{"compound": "CaH2Li4P2Pb", "space_group": "Amm2, #38", "system": "superlattice period 1 + 1", "method": "DFT-r2SCAN", "mean distance from Ca to its 17 nearest neighbours [Å]": 3.064}